r2SCAN run on MgZrPd2 (space group I4mm) finished: ρ = 7.770 g cm⁻³, nearest-neighbor distance averaged over all atoms = 2.808 Å, unit-cell edge length a = 6.542 Å, unit cell dimension c = 13.12 Å
r2SCAN run on δ-TiH2 (space group Fm-3m), +1% uniaxial strain along [110] finished: ρ = 3.889 g cm⁻³, nearest-neighbor distance averaged over all atoms = 1.900 Å, shortest bond length from Ti to its first coordination sphere = 1.900 Å, largest Ti–ligand distance in the first coordination shell = 1.914 Å, average transverse strain = -0.744 %; vs measured: unstrained TiH2 (fcc, Fm-3m): density 3.75 g/cm³
r2SCAN run on In2Al3N5 (space group R3m) finished: ρ = 5.090 g cm⁻³, nearest-neighbor distance averaged over all atoms = 1.947 Å, unit-cell edge length a = 3.257 Å, unit cell dimension c = 40.56 Å, mean bond length between the Al site and its 4 nearest neighbours = 1.946 Å
r2SCAN+D3(BJ) run on C10H12Sb2O4 (space group P-1) finished: ρ = 2.227 g cm⁻³, nearest-neighbor distance averaged over all atoms = 1.277 Å, unit-cell edge length a = 5.832 Å, b lattice parameter = 6.082 Å, unit cell dimension c = 9.738 Å, mean bond length between the Sb site and its 2 nearest neighbours = 1.708 Å
rVV10 run on La2CCl2 (space group P-3m1) finished: ρ = 4.563 g cm⁻³, nearest-neighbor distance averaged over all atoms = 2.830 Å, unit-cell edge length a = 4.039 Å, unit cell dimension c = 9.293 Å, mean bond length between the La site and its 6 nearest neighbours = 2.848 Å
HSE06+D3 run on SeO3 (space group Cmcm) finished: ρ = 2.502 g cm⁻³, nearest-neighbor distance averaged over all atoms = 1.591 Å, unit-cell edge length a = 5.781 Å, b lattice parameter = 10.28 Å, unit cell dimension c = 5.671 Å, mean bond length between the Se site and its 3 nearest neighbours = 1.593 Å; vs measured: SeO3 (P-421c): density 3.44 g/cm³
PBEsol run on Mn6NiBi2 (space group P-62m) (remark: not the ground state) finished: ρ = 9.162 g cm⁻³, nearest-neighbor distance averaged over all atoms = 2.499 Å, unit-cell edge length a = 6.987 Å, unit cell dimension c = 3.456 Å, mean radius of the first coordination shell around the manganese site = 2.891 Å
r2SCAN run on MgSc5Ni3Au3 (space group Imm2) finished: ρ = 8.093 g cm⁻³, nearest-neighbor distance averaged over all atoms = 2.752 Å, unit-cell edge length a = 4.603 Å, b lattice parameter = 13.88 Å, unit cell dimension c = 6.526 Å, mean bond length between the Au site and its 14 nearest neighbours = 3.015 Å
r2SCAN run on MoCu5 (space group P-62m) finished: ρ = 9.351 g cm⁻³, nearest-neighbor distance averaged over all atoms = 2.562 Å, unit-cell edge length a = 4.461 Å, unit cell dimension c = 4.261 Å, mean bond length between the Cu site and its 12 nearest neighbours = 2.585 Å
HSE06 run on Ba3Mo2O9 (space group R-3m) finished: ρ = 6.308 g cm⁻³, nearest-neighbor distance averaged over all atoms = 2.081 Å, unit-cell edge length a = 5.725 Å, unit cell dimension c = 20.80 Å, mean bond length between the Mo site and its 3 nearest neighbours = 1.788 Å
r2SCAN+D3(BJ) run on HfSnS4 (space group C2/m) finished: ρ = 5.162 g cm⁻³, nearest-neighbor distance averaged over all atoms = 2.542 Å, unit-cell edge length a = 13.35 Å, b lattice parameter = 3.630 Å, unit cell dimension c = 6.360 Å, lattice parameter β (conventional cell) = 117.4 deg
r2SCAN run on Be3CdMg3S7 (space group R3m) finished: ρ = 2.677 g cm⁻³, nearest-neighbor distance averaged over all atoms = 2.243 Å, unit-cell edge length a = 3.766 Å, unit cell dimension c = 66.17 Å, mean bond length between the Mg site and its 4 nearest neighbours = 2.395 Å
r2SCAN run on Ca5Pt2Sn (space group I4/mcm) finished: ρ = 5.335 g cm⁻³, nearest-neighbor distance averaged over all atoms = 2.977 Å, unit-cell edge length a = 7.813 Å, unit cell dimension c = 14.47 Å, mean radius of the first coordination shell around the calcium site = 3.218 Å
r2SCAN run on V12SnAs3 (space group Fm-3) finished: ρ = 7.308 g cm⁻³, nearest-neighbor distance averaged over all atoms = 2.416 Å, unit-cell edge length a = 9.538 Å, mean bond length between the Sn site and its 12 nearest neighbours = 2.730 Å
r2SCAN+rVV10 run on CsNiRhCl6 (space group P-31m) finished: ρ = 3.305 g cm⁻³, nearest-neighbor distance averaged over all atoms = 2.462 Å, unit-cell edge length a = 6.129 Å, unit cell dimension c = 15.66 Å, mean bond length between the Cs site and its 3 nearest neighbours = 3.223 Å
r2SCAN run on Ti2Mn3Al (space group Cmmm) (remark: doubtful) finished: ρ = 5.550 g cm⁻³, nearest-neighbor distance averaged over all atoms = 2.612 Å, unit-cell edge length a = 4.378 Å, b lattice parameter = 12.85 Å, unit cell dimension c = 3.058 Å, mean bond length between the Ti site and its 8 nearest neighbours = 2.641 Å
r2SCAN+D3(BJ) run on POBr3 (space group Aem2) finished: ρ = 3.207 g cm⁻³, nearest-neighbor distance averaged over all atoms = 1.892 Å, unit-cell edge length a = 8.443 Å, b lattice parameter = 10.81 Å, unit cell dimension c = 6.505 Å, mean radius of the first coordination shell around the phosphorus site = 1.456 Å; vs measured: POBr3 (phase not stated): density 3.428 g/cm³ (90 K)
r2SCAN run on K3SiBr7 (space group P4/mbm) finished: ρ = 3.245 g cm⁻³, nearest-neighbor distance averaged over all atoms = 2.804 Å, unit-cell edge length a = 10.10 Å, unit cell dimension c = 7.075 Å, mean radius of the first coordination shell around the bromine site = 3.040 Å
PBEsol run on CaPbSeS (space group P4mm) finished: ρ = 5.796 g cm⁻³, nearest-neighbor distance averaged over all atoms = 2.895 Å, unit-cell edge length a = 4.173 Å, unit cell dimension c = 11.79 Å, mean bond length between the Pb site and its 6 nearest neighbours = 2.950 Å
PBEsol run on Fe3Mn3Pt2Ni2 (space group Pm) finished: ρ = 11.57 g cm⁻³, nearest-neighbor distance averaged over all atoms = 2.437 Å, unit-cell edge length a = 6.507 Å, b lattice parameter = 2.804 Å, unit cell dimension c = 6.609 Å, lattice parameter β (conventional cell) = 90.99 deg
HSE06 run on Cd3Mg3S2Se4 (space group P3m1) finished: ρ = 4.140 g cm⁻³, nearest-neighbor distance averaged over all atoms = 2.548 Å, unit-cell edge length a = 4.223 Å, unit cell dimension c = 20.52 Å, mean bond length between the Mg site and its 4 nearest neighbours = 2.549 Å
r2SCAN run on MgSnBi2 (space group Pmmn) finished: ρ = 8.011 g cm⁻³, nearest-neighbor distance averaged over all atoms = 3.097 Å, unit-cell edge length a = 3.468 Å, b lattice parameter = 6.188 Å, unit cell dimension c = 10.84 Å, mean bond length between the Mg site and its 8 nearest neighbours = 3.216 Å
HSE06 run on CaSrSTe (space group R3m) finished: ρ = 4.001 g cm⁻³, nearest-neighbor distance averaged over all atoms = 3.029 Å, unit-cell edge length a = 4.369 Å, unit cell dimension c = 21.64 Å, mean bond length between the Ca site and its 6 nearest neighbours = 3.054 Å
rev-vdW-DF2 run on MnO4 (space group P2/m), collinear AFM, moments changing sign from one (100) plane to the next finished: ρ = 3.785 g cm⁻³, nearest-neighbor distance averaged over all atoms = 1.606 Å